Calculated properties

With MACE-MPA-0 (machine-learned potential), we obtain for niobium substituting for molybdenum (site 2 of 2) in MoTaN2 in P3m1 (substituted fraction x = 1/8) a substitutional energy of -1.15 eV. With SevenNet-l3i5 (machine-learned potential), we obtain for fluorine substituting for oxygen (next to 1 Nb and 1 Ta) in NbTaO5 in P21/m (substituted fraction x = 1/20) a substitutional energy of -0.25 eV. Calculations on lead substituting for indium in cubic indium nitride (substituted fraction x = 1/16) with PBE (remark: doubtful) yield a substitutional energy of 1.49 eV. Calculations on antimony substituting for tin in CdSnSeTe in R3m (substituted fraction x = 1/7) with PET-OMAD-S (machine-learned potential) (remark: doubtful: it includes the strain energy of another functional's geometry) yield a substitutional energy of 0.51 eV. With PBE, we obtain for sulfur substituting for oxygen (site 4 of 4) in Zn2MgO3 in Pmm2 (substituted fraction x = 1/24) a substitutional energy of 2.52 eV. Calculations on Nb substituting for Ta in TaWS4 in P-6m2 (1 in 4) with LDA (remark: doubtful: it includes the strain energy of another functional's geometry) yield a substitutional energy of -0.07 eV. With PET-OMat-S (machine-learned potential), we obtain for sulfur substituting for nitrogen (site 8 of 8) in GeSn2N4 in Pm (substituted fraction x = 1/16) a substitutional energy of 0.67 eV. Calculations on molybdenum substituting for iron in FeNi3 in I4/mmm (substituted fraction x = 1/8) with PBEsol (remark: doubtful) yield a substitutional energy of 0.17 eV. Calculations on lead substituting for tin in SnHfO4 in Pmn21 (substituted fraction x = 1/4) with SevenNet-0 (machine-learned potential) yield a substitutional energy of 2.69 eV. With SevenNet-l3i5 (machine-learned potential), we obtain for W substituting for Ta in TaNb2C3 in P2/m (1 in 4) a substitutional energy of 1.59 eV. With PBEsol, we obtain for W substituting for Nb in NbMo3N4 in P-6m2 (1 in 4) a substitutional energy of 1.39 eV. Calculations on scandium substituting for hafnium in InHf3N4 in Pm-3m (substituted fraction x = 1/24) with PBEsol (remark: doubtful) yield a substitutional energy of -1.04 eV.